The (100) surface plane of tetragonal Cl5Cs2MoO (I4mm, No. 107) (slab thickness = 10.7 Å) was studied in HSE06, where its electron affinity equals 4.2 eV. monoclinic Pt2Se8SnV (C2/m, No. 12) was studied in LDA, where its net magnetization equals 0.1 μB/atom. Within TASK, a neutral gallium-on-aluminum antisite defect (Ga_Al) in tetragonal Al2EuGa2 (I4/mmm, No. 139) (cell size N_atoms = 25) (remark: doubtful: the run may have ended in a false, metastable or unconverged electronic or spin state) is found to have an average DOS within approximately ±0.4 eV of the Fermi level of 0.476 states/eV per atom, a near-EF spin polarization of 52.65 %, a net spin magnetisation per cell of 35.3 Bohr magnetons and a maximum site-projected spin moment of 6.552 Bohr magnetons. Within r²SCAN, a gold dopant on a palladium site (Au_Pd) in tetragonal Al3PdRh2 (P4/mmm, No. 123) (sublattice concentration 1/4) is found to have a ΔE_sub of 1.2 eV. Within PET-MAD-S 1.6 (machine-learned potential), neutral interstitial copper (Cu_i) in wurtzite CdTe (Te-rich environment, 36 atoms per supercell) is found to have a defect formation energy of 1.2 eV. An ultrathin sheet of rhombohedral Cl2HLa (R3m, No. 160) (3L) was studied in r2SCAN+D3(BJ) (remark: doubtful), where its electron affinity equals 3.3 eV. Within r2SCAN+D3(BJ), an ultrathin sheet of monoclinic Ga4SSe3 (C2/m, No. 12) (3L) is found to have a cleaving energy of 0.3 J m-2. Within r2SCAN+rVV10, the (10-11) surface plane of rhombohedral In2Mg3Ni2 (R-3m, No. 166) (slab thickness = 11.5 Å) (remark: doubtful: the cells may differ in a second way, such as a distortion that only some of them made, so their differences needn't come from the stated change) is found to have a WF of 3.5 eV.